With SOGGA11, we obtain for cubic perovskite RbNiF3 a largest atomic spin magnetic moment of 1.528 μB.
Calculations on Re substituting for Si in β-cristobalite SiO2 (I-42d) (1 in 16) with HLE17 yield a largest atomic spin magnetic moment of 0.798 μB.